- Chevrel-phase CuMo₃S₄(0 0 1) slab [P-1], Cu-terminated, with S beneath: r²SCAN tensile surface stress averaged over directions -1.3 N/m